Simulation summary

* adsorbate-free Si(100) with tilted dimers in a p(2×2) arrangement, band of the antisymmetric Si-C stretch of CH3 bonded to Si (mixed with the rock of CH3 bonded to Si; one mode per cell) at the reacting site after the step SiMe3(NMe2) → SiMe3* + NMe2*, lateral cell size 1.2 nm²: PBEsol (remark: not checked against measurements; the product may have lower forms; rough, from few k-points) in-plane IR intensity per cell (x + y) 22 km/mol